DFT results

* LiOH in P63mc: r2SCAN+rVV10 net moment 0.0 μB per atom
* ordered Ba0.5Sr0.5Te2 in I422: r2SCAN+rVV10 energy of formation -1.4 eV per atom
* Li3PS4 in I-42m: r2SCANh volume 20 Å³ per atom
* RaSr2Bi2 in C2/c: r2SCAN+rVV10 density 5.59 g/cm³, energy above competing phases 95 meV/atom, cohesive energy 3.13 eV/atom
* PbMnO3 in R-3m: r2SCAN+U volume 13 Å³ per atom
* K3Fe2Cl9 in R3m: r2SCAN+U+rVV10 density 2.60 g/cm³, energy above competing phases -9 meV/atom
* Mn2Ni2Be in I4/mmm: r2SCAN+rVV10 energy of formation -0.3 eV per atom
* Li3B13N14 in P21: r2SCANh calculated least direct gap 4.66 eV, density 2.03 g/cm³, energy above competing phases 34 meV/atom